PtSe2, sheet, two layers, parallel, Se over Se by PW91 -> CBM depth below vacuum 4.56 eV
Sb2Se2Te, 2D sheet, two monolayers in the same orientation, selenium above selenium by DFT-HSE06 (remark: doubtful) -> CBM depth below vacuum 4.18 eV
InGaSeTe, 2D sheet, bilayer, 0° twist, Se at the hollow site by HSE06@PBE (remark: doubtful) -> CBM depth below vacuum 4.35 eV
tungsten ditelluride, 2D sheet by rev-vdW-DF2 -> CBM depth below vacuum 3.82 eV
In2TeSe, sheet, two layers, turned 180°, Se over Te by optB88-vdW (remark: doubtful) -> CBM depth below vacuum 3.90 eV
BiSbTe3, 2D sheet, double layer, interlayer rotation 180°, Te over a subsurface Te site by HSEsol (remark: doubtful) -> CBM depth below vacuum 4.41 eV
ordered In0.5Ga0.5Se, 2D sheet, two monolayers stacked with a 180° twist, selenium above selenium by PBE+D3(BJ) (remark: doubtful) -> CBM depth below vacuum 4.28 eV
boron phosphide, 2D sheet, bilayer, 0° twist, B at the hollow site by DFT-HSE06 (remark: doubtful) -> CBM depth below vacuum 4.14 eV
MoSTe, 2D sheet, bilayer, one layer rotated by 180°, S directly above Te by r²SCAN+rVV10 (remark: doubtful) -> CBM depth below vacuum 3.32 eV
molybdenum diselenide, 2D sheet, bilayer, one layer rotated by 180°, Se directly above Mo by vdW-DF -> CBM depth below vacuum 4.09 eV
Sb2SeTe2, 2D sheet, bilayer, parallel stacking, Se over Sb by PBE+D3 (remark: doubtful) -> CBM depth below vacuum 3.76 eV
SnS2, sheet, two layers, parallel, S over Sn by DFT (LDA) -> CBM depth below vacuum 5.65 eV
platinum dioxide, 2D sheet by PBE+D3(BJ) -> CBM depth below vacuum 5.30 eV
GaSe, sheet, two layers, turned 180°, Se over a hollow by DFT-r2SCAN -> CBM depth below vacuum 3.81 eV
WSeTe, 2D sheet by DFT-HSE06 (remark: doubtful) -> CBM depth below vacuum 3.74 eV
MoTe2, sheet, two layers, turned 180°, Te over Te by rev-vdW-DF2 -> CBM depth below vacuum 4.02 eV